According to HSE06 with spin-orbit coupling, cubic Sn2TlCsO3 (P213) has an excess of the least direct gap over the band gap by HSE06 with spin-orbit coupling of 0.14 eV and a narrowing of HSE06's band gap by spin-orbit coupling of 0.10 eV. According to HSE06 with spin-orbit coupling, Cu2MgSiTe4 (I-4) has an excess of the least direct gap over the band gap by HSE06 with spin-orbit coupling of 0.17 eV and a narrowing of HSE06's band gap by spin-orbit coupling of 0.22 eV.